PBEsol run on SnTi2O6 (space group C2, #5), +2% biaxial (001) strain at constant perpendicular cell length (remark: doubtful) finished: direction-averaged hole mass mh (harmonic mean) = 4.513 m0
PBEsol run on BaCaTi2O6 (space group Fm-3m), +2.4% biaxial strain in the (001) plane, other dimensions held (remark: doubtful) finished: direction-averaged hole mass mh (harmonic mean) = 1.155 m0
mBJ run on lithium metagallate (space group P41212, #92), at the lattice parameters of LiAlO2 finished: direction-averaged hole mass mh (harmonic mean) = 1.874 m0
PBE run on ordered Cd0.5Mg0.5Te (space group P3m1, #156) finished: direction-averaged hole mass mh (harmonic mean) = 0.317 m0
mBJ run on LuAlGa2O6 (space group Cm) (remark: doubtful) finished: direction-averaged hole mass mh (harmonic mean) = 1.596 m0
r2SCAN+SOC run on ordered Sn0.125Si0.875C (space group P3m1, #156), +2.4% biaxial (0001) strain at constant perpendicular cell length finished: direction-averaged hole mass mh (harmonic mean) = 0.768 m0
SCAN run on Nb2LiKO6 (space group R3m, #160), -0.8% equibiaxial strain in (0001) (remark: doubtful) finished: direction-averaged hole mass mh (harmonic mean) = 2.030 m0
PBE run on Pb4MgSe3Te2 (space group Cm, #8) finished: direction-averaged hole mass mh (harmonic mean) = 0.204 m0
LAK run on GeSb2S4 (space group R3m, #160), [0001] axis strained uniaxially by +1% finished: direction-averaged hole mass mh (harmonic mean) = 0.677 m0
PBEsol run on ordered Ti0.75Zr0.25O2 (space group Pmm2, #25) (remark: doubtful) finished: direction-averaged hole mass mh (harmonic mean) = 1.461 m0
PBE+D3(BJ) run on Ag2Al2SeS3 (space group C2) finished: direction-averaged hole mass mh (harmonic mean) = 0.598 m0
revPBE run on caesium hexafluorohafnate (space group P-3m1, #164) finished: direction-averaged hole mass mh (harmonic mean) = 2.642 m0
PBE run on ordered Mg0.375Zn0.625O (space group P3m1, #156) finished: direction-averaged hole mass mh (harmonic mean) = 0.908 m0
PBEsol run on In2Si2O7 (space group Fd-3m), at 6 GPa finished: direction-averaged hole mass mh (harmonic mean) = 1.571 m0
PBEsol run on TiSnBa2O6 (space group Amm2, #38), +1.5% [001] uniaxial strain, lateral dimensions fixed (remark: doubtful) finished: direction-averaged hole mass mh (harmonic mean) = 1.141 m0
PBEsol run on ordered W0.75Mo0.25O3 (space group I4mm, #107), -2.4% equibiaxial strain in (001) (remark: doubtful) finished: direction-averaged hole mass mh (harmonic mean) = 1.550 m0
PBEsol run on Ti2LuRbO6 (space group Amm2, #38) finished: direction-averaged hole mass mh (harmonic mean) = 1.606 m0
PBE run on NaLiB2O4 (space group I-4), -2.4% uniaxial strain along [110] finished: direction-averaged hole mass mh (harmonic mean) = 3.903 m0, energy difference ΔE with respect to the unstrained lattice = 2.800 meV atom⁻¹, uniaxial stress (tension positive) = -4.304 GPa
PBEsol run on Nb2Al2Pb3BaO12 (space group I4mm, #107) (remark: doubtful) finished: direction-averaged hole mass mh (harmonic mean) = 0.897 m0
PBE run on cubic BiAlO3, P = 2.5 GPa (remark: doubtful) finished: direction-averaged hole mass mh (harmonic mean) = 1.259 m0
r2SCAN+D3(BJ)-ATM run on TiZrCaSrO6 (space group P-42c, #112), +2% [001] uniaxial strain, lateral dimensions fixed finished: direction-averaged hole mass mh (harmonic mean) = 1.433 m0, energy difference ΔE with respect to the unstrained lattice = 5.476 meV atom⁻¹, uniaxial stress (tension positive) = 6.794 GPa
PBE run on CaFCl (space group P4/nmm), +1.5% biaxial strain in the (001) plane (remark: doubtful) finished: direction-averaged hole mass mh (harmonic mean) = 1.645 m0
vdW-DF run on Zn2Mg2Se3Te (space group Pm, #6) finished: direction-averaged hole mass mh (harmonic mean) = 0.324 m0
PBEsol run on NbInCs4Br12 (space group R-3m, #166) finished: direction-averaged hole mass mh (harmonic mean) = 2.224 m0